decomposition of surface-bound (CH3)3CNH2 to surface-bound CH3C(CH2)(CH3)NH2 and H on Mo(110) with 3.6 coadsorbed N(CH3)2 per nm², slab cell with a surface area of 1.12 nm²; harmonic transition-state theory on RPBE//rev-vdW-DF2 (remark: the layer rearranges into a higher form than its reference, and a lower one may exist; may be too fast, as any rise to the separated fragments isn't counted; the reactant is unbound in this method, so this means little); log10 of the forward rate constant in s⁻¹ (200 °C): 2.2; log10 of the forward rate constant in s⁻¹ (300 °C): 4.0; log10 of the forward rate constant in s⁻¹ (400 °C): 5.2
surface decomposition of CH3NCH2* to CH3NCH* + H* on the Al termination of Ni2Al3(10-11); harmonic transition-state theory on optB88-vdW//rev-vdW-DF2 (remark: the same calculation in rev-vdW-DF2 missed its lab check on barriers); log10 of the forward rate constant in s⁻¹ (200 °C): 7.7; log10 of the forward rate constant in s⁻¹ (300 °C): 8.8; log10 of the forward rate constant in s⁻¹ (400 °C): 9.5; log10 of the backward rate constant in s⁻¹ (300 °C, per site at unit coverages): 6.1; log10 of the reaction probability per collision from the gas (300 °C): 0.0
HCOOH* → HCOO* + H* on Ru(10-15) precovered with 0.6 cymene nm⁻², 1.69 nm² cell, cymene: p-cymene; harmonic transition-state theory on r²SCAN+rVV10//rev-vdW-DF2 (remark: the same calculation in rev-vdW-DF2 missed its lab check on clean surfaces' barriers; an adsorbed state may be short-lived; the search may have missed a lower arrangement of the layer); log10 of the forward rate constant in s⁻¹ (200 °C): 8.7; log10 of the forward rate constant in s⁻¹ (300 °C): 9.5; log10 of the forward rate constant in s⁻¹ (400 °C): 10.1
the reaction CH3CH2CHC* → CH3CHCHC* + H* on Ir(100); harmonic transition-state theory on rev-vdW-DF2 (remark: this method missed its lab check on barriers); log10 of the forward rate constant in s⁻¹ (200 °C): 6.9; log10 of the forward rate constant in s⁻¹ (300 °C): 7.9; log10 of the forward rate constant in s⁻¹ (400 °C): 8.6; log10 of the backward rate constant in s⁻¹ (300 °C, per site at unit coverages): 4.2
CH2CCH2(ads) → CH2CCH(ads) + H(ads) on the Co(0001) surface; harmonic transition-state theory on optB88-vdW//rev-vdW-DF2 (remark: the same calculation in rev-vdW-DF2 missed its lab check on barriers; the program warned about an electronic state; the saddle is mainly another motion than the bond's breaking); log10 of the forward rate constant in s⁻¹ (200 °C): 9.9; log10 of the forward rate constant in s⁻¹ (300 °C): 10.4; log10 of the forward rate constant in s⁻¹ (400 °C): 10.8
the reaction Ni(EtCp)2* → Ni(EtCp)* + (EtCp)* on Al/Ni-terminated NiAl(110) precovered with 1.8 CH3CH(CH2)CH3 per nm², 1.64 nm² cell; harmonic transition-state theory on RPBE//rev-vdW-DF2 (remark: DFT didn't follow the whole path; may be too fast, as any rise to the separated fragments isn't counted; the reactant is unbound in this method, so this means little); log10 of the forward rate constant in s⁻¹ (200 °C): -1.1; log10 of the forward rate constant in s⁻¹ (300 °C): 1.4; log10 of the forward rate constant in s⁻¹ (400 °C): 3.1
reaction Al(EtCp)(CH3)* → Al(CH3)* + (EtCp)* on Al/Co-terminated CoAl(110); harmonic transition-state theory on optB88-vdW//rev-vdW-DF2 (remark: the same calculation in rev-vdW-DF2 missed its lab check on barriers; an adsorbate's ring lies on the surface, and has nearly left its metal); log10 of the forward rate constant in s⁻¹ (200 °C): 8.3; log10 of the forward rate constant in s⁻¹ (300 °C): 9.2; log10 of the forward rate constant in s⁻¹ (400 °C): 9.8
CH3CH2OH* → CH3CHOH* + H* on Rh(111) with 1.3 hfac ligands per nm² preadsorbed, 1.57 nm² cell, hfac: hexafluoroacetylacetonate; harmonic transition-state theory on r²SCAN+rVV10//rev-vdW-DF2 (remark: the same calculation in rev-vdW-DF2 missed its lab check on clean surfaces' barriers; the slab's lower magnetic state isn't used); log10 of the forward rate constant in s⁻¹ (200 °C): 5.6; log10 of the forward rate constant in s⁻¹ (300 °C): 6.9; log10 of the forward rate constant in s⁻¹ (400 °C): 7.8; log10 of the backward rate constant in s⁻¹ (300 °C, per site at unit coverages): 5.8
the reaction Zr(CH3O)* + H* → Zr* + CH3OH* on Si-terminated ZrSi2(021) (axes c < a < b); harmonic transition-state theory on r²SCAN+rVV10//rev-vdW-DF2 (remark: the same calculation in rev-vdW-DF2 missed its lab check on barriers; the path's real top is probably higher; only an estimate, as no saddle converged); log10 of the forward rate constant in s⁻¹ (200 °C, per site at unit coverages): -13.3; log10 of the forward rate constant in s⁻¹ (300 °C, per site at unit coverages): -8.5; log10 of the forward rate constant in s⁻¹ (400 °C, per site at unit coverages): -5.2; log10 of the backward rate constant in s⁻¹ (300 °C, per site at unit coverages): 11.0
reaction Ti(N(CH3)2)4* + H* → Ti(N(CH3)2)3* + HN(CH3)2* on Si/Ti-terminated Ti5Si3(0001); harmonic transition-state theory on optB88-vdW//rev-vdW-DF2 (remark: the same calculation in rev-vdW-DF2 missed its lab check on barriers; the program warned about an electronic state; an H atom lies under the surface at this top, so a lower path may exist; a much lower path may exist; only an estimate, as no saddle converged); log10 of the forward rate constant in s⁻¹ (200 °C, per site at unit coverages): -6.6; log10 of the forward rate constant in s⁻¹ (300 °C, per site at unit coverages): -3.0; log10 of the forward rate constant in s⁻¹ (400 °C, per site at unit coverages): -0.5; log10 of the backward rate constant in s⁻¹ (300 °C, per site at unit coverages): 1.2
reaction Sc(Me-amd)3* → Sc(Me-amd)2* + Me-amd* on Al/Sc-terminated Al3Sc(111) precovered with 10.3 Sc per nm², 2.03 nm² cell, Me-amd: N,N'-dimethylacetamidinate; harmonic transition-state theory on optB88-vdW//rev-vdW-DF2 (remark: the same calculation in rev-vdW-DF2 missed its lab check on clean surfaces' barriers; the surface itself rearranges; the program warned about an electronic state; may be too fast, as any rise to the separated fragments isn't counted); log10 of the forward rate constant in s⁻¹ (200 °C): 10.5; log10 of the forward rate constant in s⁻¹ (300 °C): 10.9; log10 of the forward rate constant in s⁻¹ (400 °C): 11.2; log10 of the reaction probability per collision from the gas (300 °C): 0.0
reaction Ru(Me-amd)2(CO)2* → Ru(Me-amd)(CO)2* + Me-amd* on Al-terminated RuAl(100) precovered with 22.3 Ru per nm², 1.61 nm² cell, Me-amd: N,N'-dimethylacetamidinate; harmonic transition-state theory on optB88-vdW//rev-vdW-DF2 (remark: the same calculation in rev-vdW-DF2 missed its lab check on clean surfaces' barriers; an adsorbed state may be short-lived; the surface itself rearranges; the layer rearranges into a higher form than its reference, and a lower one may exist; the search may have missed a lower arrangement of the layer; no saddle, as the path falls straight to the products; may be too fast, as any rise to the separated fragments isn't counted); log10 of the forward rate constant in s⁻¹ (200 °C): 13.0; log10 of the forward rate constant in s⁻¹ (300 °C): 13.1; log10 of the forward rate constant in s⁻¹ (400 °C): 13.1
conversion of adsorbed CH2CHCHO and adsorbed oxygen into adsorbed CH2CHCO and adsorbed OH on Ni(111); harmonic transition-state theory on r²SCAN+rVV10//rev-vdW-DF2 (remark: the same calculation in rev-vdW-DF2 missed its lab check on barriers); log10 of the forward rate constant in s⁻¹ (200 °C, per site at unit coverages): -0.1; log10 of the forward rate constant in s⁻¹ (300 °C, per site at unit coverages): 2.3; log10 of the forward rate constant in s⁻¹ (400 °C, per site at unit coverages): 3.9; log10 of the backward rate constant in s⁻¹ (300 °C, per site at unit coverages): 2.4
the reaction Hf(N(CH3)2)(NH2)* → Hf(NH2)* + N(CH3)2* on Hf/N-terminated HfN(100); harmonic transition-state theory on optB88-vdW//rev-vdW-DF2 (remark: the same calculation in rev-vdW-DF2 missed its lab check on barriers); log10 of the forward rate constant in s⁻¹ (200 °C): -4.8; log10 of the forward rate constant in s⁻¹ (300 °C): -1.7; log10 of the forward rate constant in s⁻¹ (400 °C): 0.5; log10 of the backward rate constant in s⁻¹ (300 °C, per site at unit coverages): 7.5
SiF3CH3(ads) → SiF2CH3(ads) + F(ads) on the Pt(111) surface; harmonic transition-state theory on optB88-vdW//rev-vdW-DF2 (remark: the same calculation in rev-vdW-DF2 missed its lab check on barriers); log10 of the forward rate constant in s⁻¹ (200 °C): -1.1; log10 of the forward rate constant in s⁻¹ (300 °C): 1.2; log10 of the forward rate constant in s⁻¹ (400 °C): 2.8; log10 of the backward rate constant in s⁻¹ (300 °C, per site at unit coverages): 11.6; log10 of the reaction probability per collision from the gas (300 °C): -11.0
AlI3(ad) → AlI2(ad) + I(ad) on Al/Ir-terminated IrAl(110) precovered with PF3 at 2.9 × 10¹⁴ cm⁻², slab cell with a surface area of 1.02 nm²; harmonic transition-state theory on optB88-vdW//rev-vdW-DF2 (remark: the same calculation in rev-vdW-DF2 missed its lab check on clean surfaces' barriers; an adsorbed state may be short-lived; the saddle has no imaginary mode on a rigid slab; the layer rearranges into a higher form than its reference, and a lower one may exist; may be too fast, as any rise to the separated fragments isn't counted); log10 of the forward rate constant in s⁻¹ (200 °C): 11.8; log10 of the forward rate constant in s⁻¹ (300 °C): 11.9; log10 of the forward rate constant in s⁻¹ (400 °C): 12.0
CH3C(CH2)NH2* → CH3C(CH)NH2* + H* on Co/Si-terminated CoSi2(110); harmonic transition-state theory on optB88-vdW//rev-vdW-DF2 (remark: the same calculation in rev-vdW-DF2 missed its lab check on barriers); log10 of the forward rate constant in s⁻¹ (200 °C): 1.2; log10 of the forward rate constant in s⁻¹ (300 °C): 3.2; log10 of the forward rate constant in s⁻¹ (400 °C): 4.7; log10 of the backward rate constant in s⁻¹ (300 °C, per site at unit coverages): 5.1; log10 of the reaction probability per collision from the gas (300 °C): -1.0
the reaction cyclo[CH(SiCl2)CHCHCHCH]* → cyclo[CH(SiCl)CHCHCHCH]* + Cl* on Si-terminated Mo5Si3(110); harmonic transition-state theory on optB88-vdW//rev-vdW-DF2 (remark: the same calculation in rev-vdW-DF2 missed its lab check on barriers; the barrier may be too low, as DFT didn't follow the whole path); log10 of the forward rate constant in s⁻¹ (200 °C): 8.1; log10 of the forward rate constant in s⁻¹ (300 °C): 8.9; log10 of the forward rate constant in s⁻¹ (400 °C): 9.5; log10 of the backward rate constant in s⁻¹ (300 °C, per site at unit coverages): 5.8
reaction Ni(CH3C(O)CHC(CH2)O)(acac)* → Ni(acac)* + CH3C(O)CHC(CH2)O* on Ni/Si-terminated NiSi(010) (axes b < a < c), acac: acetylacetonate; harmonic transition-state theory on r²SCAN+rVV10//rev-vdW-DF2 (remark: the same calculation in rev-vdW-DF2 missed its lab check on barriers; the surface itself rearranges; a lower path, on which other bonds change too, may exist); log10 of the forward rate constant in s⁻¹ (200 °C): 9.6; log10 of the forward rate constant in s⁻¹ (300 °C): 10.1; log10 of the forward rate constant in s⁻¹ (400 °C): 10.5; log10 of the backward rate constant in s⁻¹ (300 °C, per site at unit coverages): 3.2
the reaction TaBr* → Ta* + Br* on Al-terminated Al3Ta(110) precovered with 6.5 Al per nm², 1.4 nm² cell; harmonic transition-state theory on rev-vdW-DF2 (remark: this method missed its lab check on clean surfaces' barriers; the barrier may be too high, as the path starts above the reactants' lowest state; the surface itself rearranges); log10 of the forward rate constant in s⁻¹ (200 °C): 0.5; log10 of the forward rate constant in s⁻¹ (300 °C): 2.6; log10 of the forward rate constant in s⁻¹ (400 °C): 4.0
reaction Ti(N(CH3)2)4* + H* → Ti(N(CH3)2)3* + HN(CH3)2* on Si-terminated C54-TiSi2(111) precovered with 13.2 H per nm², slab cell with a surface area of 1.82 nm²; harmonic transition-state theory on RPBE//rev-vdW-DF2 (remark: the surface itself rearranges; the layer rearranges into a lower form than its reference; the layer has a lower arrangement that the search missed; the search may have missed a lower arrangement of the layer; may include a further rebuilding of the surface; may be too fast, as any rise to the separated fragments isn't counted); log10 of the forward rate constant in s⁻¹ (200 °C, per site at unit coverages): -8.1; log10 of the forward rate constant in s⁻¹ (300 °C, per site at unit coverages): -4.4; log10 of the forward rate constant in s⁻¹ (400 °C, per site at unit coverages): -1.8
reaction Al(CH3)2Cl* → Al(CH3)Cl* + CH3* on Al-terminated γ-TiAl(110) precovered with 17.5 Al per nm², slab cell with a surface area of 1.37 nm²; harmonic transition-state theory on r²SCAN+rVV10//rev-vdW-DF2 (remark: the same calculation in rev-vdW-DF2 missed its lab check on clean surfaces' barriers; an adsorbed state may be short-lived; the barrier may be too high, as the path starts above the reactants' lowest state; the slab's lower magnetic state isn't used; may be too fast, as any rise to the separated fragments isn't counted); log10 of the forward rate constant in s⁻¹ (200 °C): 6.5; log10 of the forward rate constant in s⁻¹ (300 °C): 7.4; log10 of the forward rate constant in s⁻¹ (400 °C): 8.1
reaction H2O* → OH* + H* on Si-terminated IrSi(011) (axes b < a < c) precovered with 5.1 OH per nm², slab cell with a surface area of 1.57 nm²; harmonic transition-state theory on RPBE//rev-vdW-DF2; log10 of the forward rate constant in s⁻¹ (200 °C): 2.3; log10 of the forward rate constant in s⁻¹ (300 °C): 4.1; log10 of the forward rate constant in s⁻¹ (400 °C): 5.4; log10 of the reaction probability per collision from the gas (300 °C, if the layer doesn't block it): -10.9
elementary step SiFCH3* → CH3* + SiF* over Mo/Si-terminated MoSi2(110) (tetragonal phase); harmonic transition-state theory on r²SCAN+rVV10//rev-vdW-DF2 (remark: the same calculation in rev-vdW-DF2 missed its lab check on barriers); log10 of the forward rate constant in s⁻¹ (200 °C): 5.0; log10 of the forward rate constant in s⁻¹ (300 °C): 6.2; log10 of the forward rate constant in s⁻¹ (400 °C): 7.0; log10 of the backward rate constant in s⁻¹ (300 °C, per site at unit coverages): 10.0